Within ωB97X-D3(BJ), gaseous PtCp2⁻ (doublet, rearranged, anion of: bis(cyclopentadienyl)platinum) is found to have a shortest Pt-C distance of 2.158 Å.